Calculations on Hf0.5Zr0.5O2:Cd (Pca2₁, 9.38% cation-site substitution, 4.69% of O sites vacant for charge balance) (zero external stress, one Zr15Hf14Cd3O61 SQS supercell, one domain, index 1 for the long axis and 3 for the polar axis, pointing along P relative to fluorite) with r2SCAN+rVV10 (remark: not checked against measurements; the polar phase is strongly distorted; a more distorted form of the stress-free polar phase is lower; functionals disagree widely) yield a d33 of -1.4 pm/V and an effective piezoelectric coefficient d33,f of a clamped film along c of -1.52 pm/V.
Calculations on an F atom (in F5Mo; bonded to Mo, and to Ru of the surface; F-Mo 1.98 Å, F-surface Ru 2.17 Å; one of 2 alike) of the adsorbed product of the step MoF6 → MoF5* + F* on bare Ru(0001) (coverage 0.99 per nm²) with PBEsol ΔSCF on r2SCAN+rVV10 geometries (remark: not checked against measurements; the product may have lower forms) yield a ΔBE(F 1s) vs. F bonded to Mo in MoF6(g) (adsorbate-free surface work function Φ added) of -3.73 eV.